DFT results

| formula | space group | system | functional | remark | result |
|---|---|---|---|---|---|
| Ni7Cu6Ge2 (nickel copper germanide) | Fd-3m | - | PBE | - | volume per atom 12 Å3/atom |
| InGaAl4N6 (indium gallium aluminum nitride) | P3m1 | at 10 GPa | PBEsol | - | CBM effective mass 0.35 mₑ |
| ordered PtPdGe0.5Si0.5 | Cm | - | PBE | - | calculated electronic band gap 0.0 eV |
| ZrNCl (zirconium chloronitride) | - | 2D form, +1.5% uniaxial strain in its plane, at right angles to a shortest lattice vector | PBEsol | - | calculated electronic band gap 1.9 eV |
| CaCdCo4O8 | F-43m | at 10 GPa | SCAN | - | calculated electronic band gap 1.9 eV |
| Mo4GaTe8 (molybdenum gallium telluride) | F-43m | - | PBE | - | maximum atom-resolved spin moment 0.190 Bohr magnetons |
| face-centered cubic elemental silver | - | - | SCAN | doubtful | electronic DOS in a window of about ±0.2 eV centered on the Fermi energy 0.255 states/eV per atom |
| wurtzite magnesium sulphide | P6_3mc | -0.8% biaxial strain in the (0001) plane | GW (G₀W₀@PBE) | - | calculated direct band gap 5.213 eV |